DFT results

formula	space group	system	method	remark	result
WFePd₆	P4/mmm, no. 123	Mn atom occupying a Fe lattice site (Mn_Fe), 1 out of 4	DFT (r2SCAN)	-	lattice constant a 3.894 Å; cell parameter along the c axis 7.771 Å; avg. dopant–NN distance (12 neighbors) 2.788 Å; per-atom volume change ΔV/V_0 0.500 %
VCu₃O₆	Cmc2₁, no. 36	(100) surface plane, thickness t = 7.9 Å	HSEsol	-	highest spin magnetic moment among all atomic sites 0.762 μB
Na₂CrO₄	I4̄2m, no. 121	(100) surface plane, thickness t = 11.0 Å	optPBE-vdW	doubtful: it includes the strain energy of another functional's geometry	γ_surf 0.39 J/m2
Y₃Sc₃RhSi₂	P6̄2m, no. 189	-	DFT (r2SCAN)	-	volume 22.6 Å^3/atom
Y6BiSe5	C2/m	Te substituting for Se (site 2 of 3), 1 in 15	hybrid DFT (HSE06)	-	D(E) averaged from about 0.4 eV below to about 0.4 eV above E_F 0.377 states/eV per atom
Na₂CdSTe	P3m1, no. 156	(112̄0) surface plane, thickness t = 9.1 Å	r²SCAN+SOC	-	valence band maximum below the vacuum level 4.73 eV
Pd₆In₂SnSb	Pmm2, no. 25	-	DFT (r2SCAN)	-	D(E) averaged from about 0.4 eV below to about 0.4 eV above E_F 0.444 states/eV per atom
MgCd₄S₅	Cm, no. 8	-	DFT (r2SCAN)	-	calculated widest band gap in the vicinity of the Fermi level 1.792 eV; calculated ε(lowest unoccupied) − ε(highest occupied) 1.792 eV
BiSb2GaSe6	-	Cd substituting for Ga in a sheet, 1 in 4	DFT (r2SCAN)	doubtful	E_vac − E_F 5.68 eV
ScFe₄Si₂	P4₂/mnm, no. 136	(001) surface plane, thickness t = 9.3 Å	DFT (PBEsol)	-	γ_surf 2.82 J/m2
B19 VPt	-	(001) surface plane, thickness t = 19.0 Å	MACE-MPA-0 (machine-learned potential)	-	γ_surf 1.83 J/m2
UCdO₄	Cmmm, no. 65	neutral O vacancy (V_O) (3-fold site), supercell of 24 atoms	PBEsol+SOC	doubtful: the moment doesn't fit the electron count, so bands are partly filled on this k-mesh	net magnetic moment of the simulation cell (spin only) 1.66 μB; highest spin magnetic moment among all atomic sites 0.664 μB; maximum absolute site-resolved orbital moment m_orb 0.701 μB